Computed values

- Ca₃FeN₃ (space group P6₃/m), neutral Ca self-interstitial (Caᵢ), supercell of 28 atoms: BEEF-vdW N(E) within ~0.4 eV of EF 0.247 states/eV per atom, total spin magnetic moment of the cell 0.000 Bohr magnetons, max. atomic spin moment ms 2.840 Bohr magnetons
- Zr₄H₃F (space group I4̄2m): PBEsol N(E) within ~0.4 eV of EF 0.512 states/eV per atom
- CaGeN (space group P4/nmm), neutral antisite Ge on the Ca sublattice (Ge_Ca), supercell of 24 atoms: vdW-DF3-opt1 N(E) within ~0.4 eV of EF 0.169 states/eV per atom
- TaNi₉Si₂ (space group P4/mmm), neutral antisite Si on the Ni sublattice (Si_Ni) (site 3 of 4), supercell of 48 atoms: r2SCAN N(E) within ~0.4 eV of EF 0.537 states/eV per atom